## alpha-alumina [R-3c], (F_O + Ge_Al) complex, charge +1, spin 1/2, about C1 symmetry, nucleus: O with 3 Al at 1.85 to 1.99 Å and 1 Ge at 1.89 Å, 1.89 Å from the atom with the most spin
PBEsol on HSE06 geometries results
remark: this charge is never the stable one
¹⁷O A_iso: -88.9 MHz
¹⁷O anisotropic HFCC A_aniso (A∥ = A_iso + 2A_aniso): -18.4 MHz
¹⁷O quadrupole coupling constant: 3.05 MHz
net unpaired spin inside the atomic Voronoi polyhedron: 0.112 electrons

## HfO2 [Pca21], F on O's site next to Y on Hf's site, charge +1, spin 1/2, on the O site with 3 Hf at a mean 2.10 Å, about C1 symmetry, nucleus: O with 3 Hf at 2.09 to 2.17 Å, 2.7 Å from the atom with the most spin
PBEsol on HSE06 geometries results
remark: the electron may be partly the host's own
¹⁷O A_iso: -5.04 MHz
¹⁷O anisotropic HFCC A_aniso (A∥ = A_iso + 2A_aniso): -10.9 MHz
¹⁷O quadrupole coupling constant: 0.92 MHz
net unpaired spin inside the atomic Voronoi polyhedron: 0.069 electrons